With LAK, we obtain for PbB2ZrO6 [R-3] a mean atomic volume of 13 Å3/atom.
Calculations on AuRh2 [P-3m1] with PET-OMat-S (machine-learned potential) yield a B0 of 190 GPa.